Calculated properties

[r²SCAN] intermetallic Sr2Zn3In in Cm: ρ_ph(300 K) along the most conductive axis = 34.80 μΩ·cm
[r²SCAN] Ti2CdC MAX phase: ρ_ph(300 K) along the most conductive axis = 11.79 μΩ·cm
[PBEsol] hafnium tantalum carbide (HfTa3C4) in Pm-3m: ρ_ph(300 K) along the most conductive axis = 15.22 μΩ·cm, resistivity anisotropy ρ_max/ρ_min = 1.00, phonon-limited electrical resistivity at 77 K from the Ziman formula = 2.18 μΩ·cm, phonon-limited (1/ρ)(dρ/dT) at room temperature = 0.412 % per K, τ_Drude(300 K) = 6.0 fs, plasma frequency (PBEsol) = 7.30 eV
[r²SCAN] Ba3LaO4 in C2/m: ρ_ph(300 K) along the most conductive axis = 30.72 μΩ·cm